Calculated properties

Crystal	Case	Functional	Remark	Result
RhCl2* on Cl-precovered Rh(211), 3.7 Cl nm⁻²	periodic surface cell of 1.07 square nanometres	r2SCAN+rVV10//rev-vdW-DF2	the same calculation in rev-vdW-DF2 missed its lab check on clean surfaces; the slab's lower magnetic state isn't used	formation energy (against Rh(s), HCl(g) and H2(g)) -2.23 eV; change in adsorption energy from the clean surface (positive if weaker) 0.57 eV
oxygen interstitial (O_i) in a-In-Ga-Zn-O with In:Ga:Zn = 1:2:1	site mean, EF set to the CBM, μ = ½E(O2)	HISS	a learned potential made the glass; not checked against measurements, and a related check on crystals missed	formation energy (charge 0) 0.85 eV; formation energy (charge -2) -2.25 eV
cyclo[CH(Si)CHCHCHCH] adsorbed on Mo/Si-terminated tetragonal MoSi2(110)	-	r2SCAN+rVV10//rev-vdW-DF2	the same calculation in rev-vdW-DF2 missed its lab check	formation energy (against SiH4(g), CH4(g) and H2(g)) 5.43 eV
N on O's site in amorphous Ga2O3	at an O site originally bonded to Ga at 1.83 Å, Ga at 1.93 Å, Ga at 1.95 Å, Fermi level at the conduction band minimum, against ½N2 and ½O2	HSE06	a learned potential made the glass; not checked against measurements, and a related check on crystals missed; one site in one model	formation energy (charge +1) 6.13 eV; formation energy (charge -1) 2.88 eV
near-interface N vacancy in Si3N4/Si(001)	0.2 Å into the amorphous Si3N4 from interface 2, site bonded to 3 Si, EF at the VBM of Si, vs. N2 molecules	HISS	one site in one model; a nearby site is lower; a lower state of another sort isn't counted; not checked against measurements	formation energy (charge +1) 2.15 eV
near-interface O vacancy in HfO2/Si(001)	1.0 Å into the amorphous HfO2 from interface 2, the lower (001) face of Si against HfO2, at a site bonded to 1 Hf + 1 Si, Fermi level at the VBM of Si, against O2 molecules	HISS	one site in one model; not checked against measurements	formation energy (charge +1) 5.20 eV; formation energy (charge 0) 5.45 eV
Mo((CH3)3CN)(NH3) adsorbed on Mo/N-terminated β-Mo2N(001)	-	RPBE//rev-vdW-DF2	the same calculation in rev-vdW-DF2 missed its lab check	formation energy (against Mo(s), CH4(g), NH3(g) and H2(g)) 4.26 eV
SiHN(C(CH3)(NCH(CH3)2))(CH(CH3)2) adsorbed on Ni/Si-terminated NiSi(010) (axes b < a < c)	-	optB88-vdW//rev-vdW-DF2	the same calculation in rev-vdW-DF2 missed its lab check	formation energy (against CH4(g), NH3(g), SiH4(g) and H2(g)) 4.19 eV
adsorbed Ru(CH3C(CH)C(CH2)CH3) on Ru(0001)	-	RPBE//rev-vdW-DF2	the same calculation in rev-vdW-DF2 missed its lab check	formation energy (against Ru(s), CH4(g) and H2(g)) 7.29 eV
CH3CH2CH2CH2 adsorbed on Ru/Si-terminated CsCl-type RuSi(110)	-	r2SCAN+rVV10//rev-vdW-DF2	the same calculation in rev-vdW-DF2 missed its lab check	formation energy (against CH4(g) and H2(g)) 2.50 eV
AlClI adsorbate on Al-terminated γ-TiAl (110)	-	optB88-vdW//rev-vdW-DF2	the same calculation in rev-vdW-DF2 missed its lab check	formation energy (against Al(s), HCl(g), HI(g) and H2(g)) -3.73 eV
CH3C(C)CH adsorbed on Al/Sc-terminated Al3Sc(111)	-	RPBE//rev-vdW-DF2	the same calculation in rev-vdW-DF2 missed its lab check	formation energy (against CH4(g) and H2(g)) 5.24 eV
Al(iPr-amd) adsorbed on Al/Co-terminated CoAl(110)	iPr-amd: N,N'-diisopropylacetamidinate	optB88-vdW//rev-vdW-DF2	the same calculation in rev-vdW-DF2 missed its lab check	formation energy (against Al(s), CH4(g), NH3(g) and H2(g)) 3.38 eV
SiOC(CH3)(CHC(CH3)(O))/Ni(111)	-	optB88-vdW//rev-vdW-DF2	the same calculation in rev-vdW-DF2 missed its lab check	formation energy (against CH4(g), H2O(g), SiH4(g) and H2(g)) 3.02 eV
one added water molecule (whole or as two hydroxyls) in amorphous In-Zn oxide (In:Zn = 1:3)	at a site beside a void where it rests at charge 0 as two hydroxyls, with O bonded to Zn at 1.96 Å, Zn at 2.08 Å, Zn at 2.48 Å, and O bonded to Zn at 2.07 Å, In at 2.16 Å, Zn at 2.37 Å, Fermi level at the conduction band minimum, against water vapour	r2SCAN	a learned potential made the glass; not checked against measurements, and a related check on crystals missed; without dispersion; one site in one model	formation energy (charge 0) -1.02 eV
F on O's site in amorphous In-Ga-Zn oxide (In:Ga:Zn = 5:1:3)	mean over sites, Fermi level at the conduction band minimum, against ½F2 and ½O2	r2SCAN	a learned potential made the glass; not checked against measurements; some sites trap no further electrons	formation energy (charge +1) -1.39 eV